Calculated properties

r2SCAN meta-GGA predicts that the (11-20) surface of W2Al (P-3m1) (8.9 Å film) has a workfunction of 4.9 eV. GGA-PBEsol predicts that a neutral Ge monovacancy (site 1 of 6) in ordered Sn₀.₃₁₂₅Ge₀.₃₇₅Si₀.₃₁₂₅ (P3m1) (64 atoms per supercell, pure elements as reference) has an energy of formation of 3.1 eV. HSE06 hybrid DFT gives a slab model of the (110) surface of Mn1 N3 Sr1 Zr1 (~9 Å thick, indexed on the ordered crystal's axes, outermost Sr replaced by Pb) (remark: doubtful) an E_vac − E_CBM of 2.5 eV. r2SCAN meta-GGA gives La4NiGa3 (Pmm2) a lattice parameter along the a axis of 4.326 Å, a b-axis lattice constant of 4.599 Å and a cell length c of 10.64 Å. r2SCAN meta-GGA gives Au3 Cu4 Pd1 Sn4 (I4mm) (remark: doubtful) a N(E) within ~0.4 eV of EF of 0.317 states/eV per atom. HSE06 hybrid DFT predicts that a neutral Au monovacancy in Au1 V1 (P4/nmm) (32-atom supercell) has a N(E) within ~0.4 eV of EF of 0.666 states/eV per atom. GGA-PBEsol gives a neutral H interstitial in CrNi6Sb (P4/mmm) (32-atom cell) a N(E) within ~0.4 eV of EF of 0.992 states/eV per atom, a spin polarization near the Fermi level of 36.27 %, a cell spin magnetic moment of 10.05 Bohr magnetons and a maximum local spin moment of 1.977 Bohr magnetons. HSE06 hybrid DFT predicts that the (010) facet of Ge1 O4 Sr2 (Fddd) (slab thickness = 5.2 Å) has a valence band maximum below the vacuum level of 6.5 eV.